According to HSE06, Ho on Mg's site in Mg2(SeO3)F2 (Pnma) (remark: 4f levels left out) has a transition level (+1/-1) above Ev of 4.53 eV and a transition level (+1/-1) below Ec of 2.28 eV.

At the r2SCAN level, the neutral Ga vacancy (V(Ga)) in Gd3GaO6 (Cmc2_1, #36) (Ga-rich limit) shows an E_f of 8.35 eV.

According to r2SCAN, EuC2(101) surface (I4/mmm, #139) (half a layer of C termination above half a layer of C and Eu) has a WF of 5.30 eV.

At the HSE06 level, the K vacancy (V(K)) in KF·2H2O (Pmc2_1, #26) (remark: further charges may be stable) shows an acceptor level (0/-1) above Ev of 1.20 eV and an acceptor level (0/-1) below Ec of 6.07 eV.

At the DD-RSH-CAM level, P vacancy in IrPS (P213) shows a donor level (+1/0) above Ev of 1.09 eV, a donor level (+1/0) below Ec of 1.44 eV, an acceptor level (0/-1) above Ev of 1.52 eV, an acceptor level (0/-1) below Ec of 1.00 eV, a double acceptor level (-1/-2) above Ev of 1.92 eV and a double acceptor level (-1/-2) below Ec of 0.61 eV.

According to r2SCAN+rVV10, a neutral Bi vacancy (V(Bi)) in simple cubic Bi (Bi-rich limit) has an E_f of 0.84 eV. When Bi (rhombohedral, R-3m) is measured, the vacancy formation energy is 0.35 eV.

According to r2SCAN+rVV10 with HSE06 band edges, the Ga vacancy (V(Ga)) in CdGaSbS (R3m, #160) (remark: further charges may be stable) has an acceptor level (0/-1) above Ev of 0.03 eV, an acceptor level (0/-1) below Ec of 0.88 eV, a double acceptor level (-1/-2) above Ev of 0.67 eV and a double acceptor level (-1/-2) below Ec of 0.23 eV.

At the r2SCAN+rVV10 with HSE06 band edges level, the Sb vacancy (V(Sb)) in AgIn2SbTe2 (Cmc2_1, #36) shows an acceptor level (0/-1) above Ev of 0.07 eV and an acceptor level (0/-1) below Ec of 0.40 eV.

At the r2SCAN+rVV10 level, ordered Cd0.875Zn0.125Te(210) surface (F-43m, #216) (half a layer of Cd termination above Te, from the bulk band edges) shows a conduction band minimum below the vacuum level of 4.40 eV.

According to HSE06, a Ga substitutional on Sn complexed with an In substitutional on Sn (Ga(Sn)–In(Sn)) in cassiterite (SnO2) has a binding energy of the complex (energy cost of separating the pair) for EF = Ev + Eg/2 of -0.35 eV and a binding energy of the complex (energy cost of separating the pair) for n-type limit, EF = Ec of -0.35 eV.

According to HSE06, Zn on Al's site next to a vacancy of N in wurtzite AlN (P63mc) has a binding energy of the complex (energy cost of separating the pair) for Zn(Al)^{0} + V(N)^{+2} → (Zn(Al)–V(N))^{+2} of 2.52 eV, a binding energy of the complex (energy cost of separating the pair) for Zn(Al)^{-1} + V(N)^{+2} → (Zn(Al)–V(N))^{+1} of 2.04 eV, a binding energy of the complex (energy cost of separating the pair) for Zn(Al)^{-1} + V(N)^{+1} → (Zn(Al)–V(N))^{0} of 1.50 eV, a binding energy of the complex (energy cost of separating the pair) for Zn(Al)^{-1} + V(N)^{0} → (Zn(Al)–V(N))^{-1} of 0.86 eV and a binding energy of the complex (energy cost of separating the pair) for Zn(Al)^{-1} + V(N)^{-1} → (Zn(Al)–V(N))^{-2} of 0.19 eV.

At the r2SCAN level, ordered Sr0.25Ca0.75Mg2(10-11) surface (R3m, #160) (Ca termination above 3 Mg, Ca, Mg and Ca and, on the other side, Mg termination above Sr) shows an averaged surface energy E_surf of 0.70 J/m2 and an azimuthally averaged mean surface stress (tensile > 0) of 0.3 N/m.

At the r2SCAN with HSE06 band edges level, a Fe substitutional on Si (Fe(Si)) in β-Si3N4 shows a ZPL for capture of a valence-band hole (initial charge state -2) of 4.03 eV, a relaxation energy for hole capture in charge state -2 of 0.57 eV, an avg. phonon energy (h⁺ capture at q = -2) of 112 meV, a Huang–Rhys factor S (lower bound, hole capture, q = -2) of 5.0, a crossing-point barrier for nonradiative multiphonon hole capture by the center in charge state -2 of 5.31 eV and a photoluminescence peak energy for radiative recombination of a valence-band hole with the defect in charge state -2 of 3.46 eV.

According to r2SCAN with HSE06 band edges, the Zn vacancy (V(Zn)) in Zn4P6ON12 (I-43m, #217) (at the chemical potentials of the host's decomposition phases) has an energy of defect formation with the Fermi level at the gap centre of 3.03 eV.

According to HSE06, S on the Ga site (S(Ga)) in hexagonal Ga2S3 (position 6a, x/a = 0.02, y/b = 0.36, z/c = 0.66) (remark: further charges may be stable) has a transition level (+1/-1) above Ev of 1.06 eV, a transition level (+1/-1) below Ec of 1.87 eV, a transition level (-1/-3) above Ev of 2.03 eV and a transition level (-1/-3) below Ec of 0.90 eV.

According to r2SCAN, a B substitutional on C complexed with a Be substitutional on Si (B(C)–Be(Si)) in 4H-SiC (P6_3mc, #186) (remark: B_C–Be_Si(+2) can rearrange into a lower defect; B_C–Be_Si(+2) has rearranged away from the named sites; B_C–Be_Si can rearrange into a lower defect) has a transition level (+2/-1) above Ev of 0.20 eV.